First-principles data

DD-PBE0 on HSE06 geometries run on 4H-silicon carbide (space group P6₃mc, hexagonal), nickel at the silicon position, 4H polytype, charge +1, spin 1/2, on the hexagonal site of Si, about Cs symmetry, nucleus: C with 4 Si at 1.88 to 1.89 Å, 4.74 Å from the atom with the most spin, mean of 2 alike finished: isotropic HFCC for ¹³C = 6.95 MHz, anisotropic ¹³C HFC A_aniso (A∥ = A_iso + 2A_aniso) = 1.88 MHz, site spin magnetisation (Voronoi-cell integration) = 0.016 electrons